{"compound": "tetragonal Pt3IrSr2Ge4", "space_group": "P-4m2, no. 115", "system": "neutral interstitial Ge, 30-atom cell, from the pure elements", "method": "DFT-PBEsol", "defect formation energy [eV]": 2.64}
{"compound": "4Ha-tantalum diselenide", "system": "As dopant on a Se site (site 3 of 4), 1 in 24", "method": "HSE06+D3(BJ)", "density of states within about 0.4 eV of the Fermi energy [states/eV per atom]": 0.544}
{"compound": "CuSbTe", "space_group": "P213", "system": "P substituting for Te, 1 in 8", "method": "DFT-HSE06", "density of states within about 0.4 eV of the Fermi energy [states/eV per atom]": 0.387}
{"compound": "rhombohedral Bi2SrS4", "space_group": "R-3m, no. 166", "system": "Pb dopant on a Bi site, 1 in 8", "method": "r²SCAN+D3(BJ)", "computed largest spacing between adjacent energy levels near the Fermi level [eV]": 1.253, "computed energy of the lowest unoccupied state relative to the highest occupied state [eV]": 0.086}
{"compound": "hexagonal niobium diselenide", "space_group": "P63/mmc, no. 194", "system": "Ca dopant on a Nb site (site 2 of 2), 1 in 12", "method": "r²SCAN+rVV10", "density of states within about 0.4 eV of the Fermi energy [states/eV per atom]": 0.543}
{"compound": "rhombohedral Al3ScTe6", "space_group": "R3, no. 146", "method": "optB88-vdW", "remark": "doubtful: it includes the strain energy of another functional's geometry", "energy of mixing ΔE_mix (reference states: Sc2Te3 and Al2Te3, both in space group R-3) [meV atom⁻¹]": 27.86}
{"compound": "tetragonal CuAgHf2", "space_group": "P4mm, no. 99", "method": "DFT-r2SCAN", "E_f [eV atom⁻¹]": -0.12}
{"compound": "hexagonal RuY3Mg7", "space_group": "P63/mmc, no. 194", "method": "vdW-DF2", "density of states within about 0.4 eV of the Fermi energy [states/eV per atom]": 0.684}
{"compound": "TiNbGe", "space_group": "P-62m", "method": "BEEF-vdW", "remark": "doubtful: it includes the strain energy of another functional's geometry", "E_f [eV atom⁻¹]": -0.53}
{"compound": "Mg3Pd2Au4Zn3", "space_group": "Imm2", "method": "DFT-r2SCAN", "remark": "doubtful: the cell and its end members may not have kept one structure", "energy of mixing ΔE_mix (reference states: MgPd2Zn and MgAu2Zn, both in space group I4/mmm) [meV atom⁻¹]": 2.942}
{"compound": "triclinic ZnTi8Sb2", "space_group": "P-1, no. 2", "system": "neutral Ti vacancy (site 2 of 4), 33-atom cell", "method": "DFT-r2SCAN", "remark": "doubtful: the average over energy may be far from the value at the Fermi level itself, and can even change the other way", "density of states within about 0.4 eV of the Fermi energy [states/eV per atom]": 1.048}
{"compound": "TaW3N4", "space_group": "P-6m2", "system": "(11-20) surface, 4.3 Å film", "method": "r²SCAN+SOC", "computed Eg [eV]": 0.00}